Calculated properties

AgAuSe in P2₁, at a temperature of 300 K by r2SCAN+rVV10 → 50% thermal conductivity accumulation frequency 25 cm^-1, 90% thermal conductivity accumulation frequency 141 cm^-1
LiBeAs in P4/nmm, holes by HSE06 + SOC → absolute Seebeck coefficient S(T = 600 K) at doping level N = 1e+18 cm⁻³ 608 μV/K, absolute Seebeck coefficient S(T = 600 K) at doping level N = 1e+19 cm⁻³ 411 μV/K, absolute Seebeck coefficient S(T = 600 K) at doping level N = 1e+20 cm⁻³ 222 μV/K, absolute Seebeck coefficient S(T = 600 K) at doping level N = 1e+21 cm⁻³ 72 μV/K
ordered ZnSn₀.₅Ge₀.₅N₂ in I4̄ by r2SCAN + SOC (remark: The undoped crystal's own electrons and holes change the coefficient by 10 μV/K or more up to 10¹⁸ per cm³ at 900 K, and the second set's often at heavier doping and lower temperature too. Those values hang on the gap, and on giving electrons and holes the same relaxation time. r2SCAN usually makes a gap too narrow. HSE06 gives these bands a gap of 2.03 eV) → undoped Seebeck coefficient at 900 K in the density-of-states scattering model -581 μV/K
HfGa2 in I41/amd, holes by r2SCAN + SOC (remark: The undoped crystal's own electrons and holes change the coefficient by 10 μV/K or more up to 10²¹ per cm³ at 300 K, up to 10²¹ at 600 K and up to 10²¹ at 900 K, and the second set's often at heavier doping and lower temperature too. Those values hang on the overlap, and on giving electrons and holes the same relaxation time. HSE06 gives these bands no gap) → absolute Seebeck coefficient S(T = 900 K) at doping level N = 1e+18 cm⁻³ 12 μV/K, absolute Seebeck coefficient S(T = 900 K) at doping level N = 1e+19 cm⁻³ 12 μV/K, absolute Seebeck coefficient S(T = 900 K) at doping level N = 1e+20 cm⁻³ 12 μV/K, absolute Seebeck coefficient S(T = 900 K) at doping level N = 1e+21 cm⁻³ 10 μV/K
CaGe₂O₅ in Pbam by r2SCAN → temperature derivative of the conduction band minimum energy at room temperature without thermal expansion -0.21 meV/K, fixed-lattice zero-point renormalisation of the conduction band edge -171 meV, fixed-lattice ΔE_CBM(300 K) -201 meV
cubic CsSnBr3 in Pm-3m, electrons by r2SCAN + SOC (remark: The undoped crystal's own electrons and holes change the coefficient by 10 μV/K or more up to 10¹⁸ per cm³ at 600 K and up to 10¹⁹ at 900 K, and the second set's often at heavier doping and lower temperature too. Those values, of which some even have their sign reversed, hang on the gap, and on giving electrons and holes the same relaxation time. r2SCAN usually makes a gap too narrow. HSE06 gives these bands a gap of 0.34 eV) → absolute Seebeck coefficient S(T = 300 K) at doping level N = 1e+18 cm⁻³ -176 μV/K, absolute Seebeck coefficient S(T = 300 K) at doping level N = 1e+19 cm⁻³ -105 μV/K, absolute Seebeck coefficient S(T = 300 K) at doping level N = 1e+20 cm⁻³ -55 μV/K
ZrGeTe₃Se in Cmc2₁ by r2SCAN + SOC (remark: The undoped crystal's own electrons and holes change the coefficient by 10 μV/K or more up to 10¹⁸ per cm³ at 600 K and up to 10¹⁹ at 900 K, and the second set's often at heavier doping and lower temperature too. Those values hang on the gap, and on giving electrons and holes the same relaxation time. r2SCAN usually makes a gap too narrow. HSE06 gives these bands a gap of 0.84 eV) → intrinsic c-axis thermopower at room temperature 85 μV/K, intrinsic c-axis thermopower at 600 K 58 μV/K, intrinsic c-axis thermopower at 900 K 41 μV/K
YInTe₃ in Ama2 by r2SCAN and r2SCAN+rVV10 → maximum Pockels coefficient r_max 5.36 pm/V, largest EO figure of merit n³r 136 pm/V, maximum electro-optic figure of merit n³r/ε (ε along the field) 9.48 pm/V
Sr₂LaNbO₆ in P2₁/c, electron carriers by HSE06 + SOC → (S²σ/τ)_max at room temperature 16 ×10¹⁰ W/(m K² s), (S²σ/τ)_max at T = 600 K 39 ×10¹⁰ W/(m K² s), (S²σ/τ)_max at T = 900 K 55 ×10¹⁰ W/(m K² s)
HfGeTe₄ in Cmc2₁ by r2SCAN + SOC (remark: The undoped crystal's own electrons and holes change the coefficient by 10 μV/K or more up to 10¹⁸ per cm³ at 600 K and up to 10¹⁹ at 900 K, and the second set's often at heavier doping and lower temperature too. Those values hang on the gap, and on giving electrons and holes the same relaxation time. r2SCAN usually makes a gap too narrow. HSE06 gives these bands a gap of 0.64 eV) → electrical conductivity per relaxation time σ/τ of the undoped material at room temperature 0.00058 ×10¹⁸ per Ω m s, electrical conductivity per relaxation time σ/τ of the undoped material at 600 K 0.080 ×10¹⁸ per Ω m s, electrical conductivity per relaxation time σ/τ of the undoped material at 900 K 0.54 ×10¹⁸ per Ω m s
MnS₂ (manganese disulfide) in P3̄m1, at a temperature of 300 K by r2SCAN+rVV10 → 50% thermal conductivity accumulation frequency 105 cm^-1, 90% thermal conductivity accumulation frequency 172 cm^-1
monoclinic iron(III) niobate in P2/c, at a temperature of 600 K by r2SCAN+U → lattice thermal conductivity κL of an individual 100 nm crystallite along the a axis 3.7 W/m-K, phonon thermal conductivity in the b direction inside one 100 nm grain 2.5 W/m-K, lattice thermal conductivity along the c axis within a single 100 nm grain 4.3 W/m-K
Y2P4O13 in C2221 by r2SCAN → powder d_eff 0.03 pm/V, maximum second-order NLO coefficient d for co-polarized fundamental and SH waves 0.05 pm/V, nonlinear optical Miller delta δM 0.008 pm/V
hexagonal gadolinium oxide by r2SCAN → heat capacity per unit mass at constant volume and 298 K 0.286 J/g·K
CaLaMgTaO6 in Pc by r2SCAN (remark: signs depend on the cell's orientation) → e11 0.21 C/m², e12 -0.17 C/m², e13 -0.16 C/m², e15 0.07 C/m², e24 -0.06 C/m², e26 -0.10 C/m²
Ca2InGaS5 in Cmc21 by r2SCAN → low-frequency dielectric constant 16.8